Q: What does r2SCAN molecular dynamics give for one impact of a neutral 25 eV He atom on structurally reorganized variant of NH2- and NH-bearing amorphous Si3N4 (0 K slab, normal-incidence trajectory whose line lies 1.12 Å from N 4.2 Å under the top and 0.41 Å from Si 5.2 Å under the top) (remark: the pseudopotentials make the closest collision's repulsion too low; one trajectory, not a mean; a learned potential made the glass)?
A: The greatest recoil energy of any of the slab's H atoms is 0.97 eV.